First-principles data

| formula | space group | case | theory | remark | surface energy γ [J m-2] |
|---|---|---|---|---|---|
| GdGa$_{2}$ | No. 191 | (11$\bar{2}$0) surface plane, 6.3 Å slab | r²SCAN | doubtful: it includes the strain energy of another functional's geometry | 1.38 |
| VPt | P4/mmm | (101) surface, 15.4 Å film | HSE06 | doubtful: it includes the strain energy of another functional's geometry | 2.61 |
| ScPtCu | No. 107 | (100) surface plane, 5.0 Å slab | WC | - | 2.20 |
| HgGeS | No. 156 | (11$\bar{2}$0) surface plane, 8.9 Å slab | PET-OMat-S (machine-learned potential) | - | 0.17 |
| ZrTaIr2 | P4/mmm | (110) surface, 6.3 Å film | r²SCAN | - | 2.34 |
| CdSnO$_{3}$ | No. 62 | (100) surface plane, 5.6 Å slab | LDA | doubtful: it includes the strain energy of another functional's geometry | 1.29 |
| TiPtAu | No. 107 | (110) surface plane, 4.7 Å slab | r²SCAN | - | 1.49 |
| B-Ta$_{2}$O$_{5}$ | No. 15 | (001) surface plane, 8.1 Å slab | r²SCAN | - | 1.72 |